DFT results

At the EAM (force field) level, Zr₃NiAgCuAl₃ (P6̄) shows an elastic constant C44 of 43.53 GPa, a Poisson's ratio (Hill average) of 0.422, a longitudinal speed of sound in a polycrystal of 4.548 km/s, a transverse speed of sound in a polycrystal of 1.671 km/s and an elastic Debye temperature of 217.7 K.